DFT results

Task: estimate the N12 result for the (1 1 0) surface of Pt2ZnSi2 (#12) (slab thickness = 4.1 Å).
Answer: work function 4.42 eV

Task: estimate the r²SCAN result for the (1 0 0) surface of ZnIn2GeN4 (#121) (slab thickness = 4.8 Å).
Answer: work function 5.91 eV

Task: estimate the AM05 result for the (10-10) surface of Mg5Bi (P-62m) (14.4 Å film).
Answer: work function 2.92 eV

Task: estimate the DFT-LDA result for the (1 0 0) surface of MgHfBi (#129) (slab thickness = 10.8 Å).
Answer: work function 4.12 eV